DFT results

compound  space group  functional  avg. Bader vol. (Cs) [Å^3]  avg. Bader vol. (Fe) [Å^3]  avg. Bader vol. (As) [Å^3]  avg. Bader vol. (F) [Å^3]
CsFeAsF₆  C2  r2SCAN+U  37.7  10.8  14.1  15.9